Simulation summary

Formula & Case & Functional & Remark & Thermochemical threshold Eth(0 K) [eV] \\
\hline
dissociative electron attachment to gas-phase AlH(AsH3) yielding Al(AsH3)⁻ + H & - & PBE0-D3(BJ)//ωB97X-D3(BJ) & not checked against measurements; the neutral has a lower form & 2.19 \\
gas-phase dissociative electron attachment e⁻ + 1-C6H12 → CH2CHCH2CH2CH2⁻ + CH3 & parent molecule: 1-hexene & PBE0-D3(BJ)//ωB97X-D3(BJ) & not checked against measurements & 3.70 \\
dissociative electron attachment to gas-phase VOBr2 yielding VOBr⁻ + Br & - & ωB97M-V//ωB97X-D3(BJ) & not checked against measurements; unsure, as CCSD(T) disagrees & 1.39 \\
gas-phase EI fragmentation pathway SnCl(NH2)2 + e⁻ → Sn(NH2)2 + Cl⁺ + 2e⁻ & - & CCSD(T)//ωB97X-D3(BJ) & not checked against measurements & 14.90 \\
gas-phase dissociative ionization e⁻ + TiCpBr3 → TiCpBr2 + Br⁺ + 2 e⁻ & - & B2GP-PLYP-D3(BJ)//ωB97X-D3(BJ) & not checked against measurements & 14.98 \\
the gas-phase dissociative ionization e⁻ + SiCl3(SH) → SiCl2(SH) + Cl⁺ + 2 e⁻ & - & PBE0-D3(BJ)//ωB97X-D3(BJ) & not checked against measurements & 17.48 \\
gas-phase ion-pair formation e⁻ + PH(tBu) → PH⁻ + tBu⁺ + e⁻ & - & B2GP-PLYP-D3(BJ)//ωB97X-D3(BJ) & not checked against measurements & 8.34 \\
the gas-phase dissociative ionization e⁻ + MnO2F → MnOF + O⁺ + 2 e⁻ & - & PBE0-D3(BJ)//ωB97X-D3(BJ) & not checked against measurements; a ground state's spin is unsure & 17.16 \\
the gas-phase dissociative ionization e⁻ + SiMe(OEt)2 → Si(OEt)2⁺ + CH3 + 2 e⁻ & - & B2GP-PLYP-D3(BJ)//ωB97X-D3(BJ) & not checked against measurements & 9.90 \\
F⁻ + CH2C⁺ ion-pair channel of gas-phase CH2=CF under electron impact & parent molecule: 1-fluorovinyl radical & r²SCAN-D4//ωB97X-D3(BJ) & not checked against measurements & 12.12 \\
gas-phase dissociative ionization e⁻ + SiH2Et2 → SiH2Et⁺ + C2H5 + 2 e⁻ & - & PBE0-D3(BJ)//ωB97X-D3(BJ) & not checked against measurements & 10.57 \\
gas-phase dissociative ionization e⁻ + SnCl2(OEt) → SnCl2 + OEt⁺ (rearranged) + 2 e⁻ & - & r²SCAN-D4//ωB97X-D3(BJ) & not checked against measurements & 7.77 \\
dissociative electron attachment to gas-phase BH(PH3) producing BH⁻ and PH3 & - & ωB97M-V//ωB97X-D3(BJ) & not checked against measurements & 0.59 \\
gas-phase dissociative ionization e⁻ + Ru(EtCp)2 → Ru(EtCp)⁺ + EtCp + 2 e⁻ & - & r²SCAN-D4//ωB97X-D3(BJ) & not checked against measurements & 11.32 \\
the gas-phase dissociative ionization e⁻ + GaHF2 → GaHF + F⁺ + 2 e⁻ & - & B2GP-PLYP-D3(BJ)//ωB97X-D3(BJ) & not checked against measurements & 22.83 \\
dissociative electron attachment to gas-phase Y(SiH3)Cl2 yielding Y(SiH3)Cl⁻ + Cl & - & PBE0-D3(BJ)//ωB97X-D3(BJ) & not checked against measurements & 3.95 \\
the gas-phase dissociative ionization e⁻ + Al(allyl)Me2 → AlMe2 + allyl⁺ + 2 e⁻ & - & PBE0-D3(BJ)//ωB97X-D3(BJ) & not checked against measurements & 10.98 \\
gas-phase ion-pair formation e⁻ + Si(nPr)(OMe) → Si(nPr)⁺ + OCH3⁻ + e⁻ & - & r²SCAN-D4//ωB97X-D3(BJ) & not checked against measurements & 9.75 \\
gas-phase dissociative electron attachment e⁻ + Te(iPr)Cl → Te(iPr) + Cl⁻ & - & PBE0-D3(BJ)//ωB97X-D3(BJ) & not checked against measurements; a structure keeps a stray imaginary mode & -0.81 \\
the gas-phase dissociative electron attachment e⁻ + Ni(allyl) → Ni⁻ + allyl & - & ωB97M-V//ωB97X-D3(BJ) & not checked against measurements & 0.95 \\
gas-phase dissociative electron attachment e⁻ + NbMe → Nb + CH3⁻ & - & PBE0-D3(BJ)//ωB97X-D3(BJ) & not checked against measurements & 2.55 \\
the gas-phase dissociative electron attachment e⁻ + AsI2 → AsI⁻ + I & - & r²SCAN-D4//ωB97X-D3(BJ) & not checked against measurements & 0.62 \\
gas-phase ion-pair formation e⁻ + [GaH3]2 → GaH3⁺ (as loosely held pieces) + GaH3⁻ + e⁻ & - & ωB97M-V//ωB97X-D3(BJ) & not checked against measurements & 10.97 \\
gas-phase ion-pair formation e⁻ + SnMe(NH2) → SnMe⁺ + NH2⁻ + e⁻ & - & ωB97M-V//ωB97X-D3(BJ) & not checked against measurements & 9.29 \\